Calculated properties

We ran DFT-PBE on the (11-20) facet of C<sub>2</sub>Si in P3m1 (5.9 Å thin film) and found that its surface energy is 1.3 J/m².

When NiRuGeSi in P2<sub>1</sub> is calculated with DFT-PBEsol (remark: doubtful), the shear modulus (Hill average) is 88.64 GPa, the Young's modulus (Hill average) is 232.1 GPa, the Poisson's ratio (Hill average) is 0.309, the longitudinal speed of sound in a polycrystal is 6.123 km/s, the transverse speed of sound in a polycrystal is 3.217 km/s and the elastic Debye temperature is 460.0 K.

We ran PBEsol+D3 on neutral Ga<sub>N</sub> (next to 1 Al and 3 Ga) in Al<sub>2</sub>GaN<sub>3</sub> in Cmc2<sub>1</sub> (relative to the pure elements, supercell of 24 atoms) (remark: doubtful: it includes the strain energy of another functional's geometry) and found that its formation energy is 8.8 eV.

We ran PET-OMat-S (machine-learned potential) on Nb<sub>Zr</sub> in C15 V<sub>2</sub>Zr (on 1 of 8 sublattice sites) and found that its substitution energy is -0.2 eV.

We ran RPBE on the (111) surface of FeSi2 in Fm-3m (12.4 Å film) (remark: doubtful) and found that its magnetic moment is 0.0 μB per atom.

When Ni<sub>3</sub>Ti<sub>5</sub>Si<sub>8</sub> in Pm is calculated with DFT-PBEsol, the density of states within about 0.4 eV of the Fermi level is 0.496 states/eV per atom.

When a sheet of InTe in R3m (thickness of 2 layers) is calculated with DFT (LDA) (remark: doubtful), the electron affinity is 4.4 eV.

When N<sub>O</sub> (next to 4 Zn) in Zn<sub>2</sub>CdO<sub>3</sub> in P3m1 (doped with 16.7% nitrogen) is calculated with DFT-HSE06 (remark: doubtful), the net spin moment of the cell is 0.360 μB and the largest spin moment on one atom is 0.243 μB.